Simulation summary

- orthorhombic Hf<sub>2</sub>ZrSiO<sub>8</sub> (space group Cmmm, #65), lattice parameters set to Hf<sub>2</sub>ZrTiO<sub>8</sub> values: r2SCAN mean electron mass 1.01 m_e
- rhombohedral chromium tribromide, uniaxial [1-100] strain of -1%: rev-vdW-DF2 lattice constant a 6.278 Å, lattice constant c 18.25 Å, density 4.636 g/cm³, mean distance to the nearest neighbour 2.499 Å, shortest distance from Br to its first shell of neighbours 2.498 Å, longest distance from Br to its first shell of neighbours 2.506 Å; vs expt.: unstrained CrBr3 (R-3): density = 4.68 g/cm³; unstrained CrBr3 (hR8, R-3): a = 6.26 Å